Simulation summary

formula, symmetry, method, result
orthorhombic AlAgSeS, I212121, PET-OMAD-S (machine-learned potential), energy of formation -0.7 eV per atom
tetragonal Al4IrYSi2, P4/mmm, HSE06, bulk modulus 112 GPa
orthorhombic Mo3W, Immm, HSE03, lowest optical phonon at the zone centre (negative if imaginary) 136.8 cm⁻¹
rhombohedral FeCsF6, R-3m, r2SCAN+rVV10, volume 16 Å³ per atom